Calculated properties

Compound  Space group  Case  Theory  Remark  Isotropic ¹¹⁹Sn hyperfine coupling constant A_iso [MHz]  Anisotropic part (A∥ − a)/2 of the ¹¹⁹Sn hyperfine interaction [MHz]
rutile SnO2  P4_2/mnm, No. 136  cobalt substituting for tin, charge -1, spin 2, about D2h symmetry, nucleus: Sn with 6 O at 2.06 to 2.07 Å, 5.86 Å from the atom with the most spin, mean of 4 alike  HSE  the isotropic part lacks core polarization  1.17  -0.13